Simulation summary

BaAuCuGe2 (barium gold copper germanide) in No. 119 / r²SCAN / ρλ along the c-axis 12.99 10⁻¹⁶ Ω m²
HfPdAgGa in F-43m / HSE / compression modulus 144 GPa
Re3FeB4 (rhenium iron boride) in No. 6 / r²SCAN / ρ_calc 14.19 g cm⁻³ / mean nearest-neighbour (NN) spacing 2.025 Å / cell parameter a 4.356 Å / lattice parameter b 2.970 Å / lattice parameter c 5.952 Å / cell angle beta (conventional cell) 90.89 degrees
CaPdAs in P-6m2 / r²SCAN / formation energy -1.06 eV per atom
CrAl intermetallic in No. 63 / GGA-PBEsol / lowest zone-center optical phonon frequency (negative if imaginary) -89.10 cm-1
ScTiMn4 intermetallic in No. 216, biaxially strained by -2% in the (111) plane / WC / electronic DOS in a window of about ±0.2 eV centered on the Fermi energy 1.186 states/eV per atom / spin polarization near the Fermi level 29.33 % / maximum site-projected spin moment 0.886 Bohr magnetons
LiMgH3 (lithium magnesium hydride) in No. 161, shear strain of +2.25% between the [11-20] and [1-100] directions / r²SCAN / elastic strain energy 0.517 meV atom⁻¹ / τ_shear 0.787 GPa
BaAuIn5 in P4/mmm / GGA-PBEsol / lowest zone-center optical phonon frequency (negative if imaginary) 43.82 cm-1 / phonon-induced electrical resistivity parallel to the basal plane at 300 K 27.32 μΩ cm / 300 K lattice-scattering resistivity along c 39.80 μΩ cm / λ_ep 0.777 / conduction-electron mean free path at 300 K 5.341 nm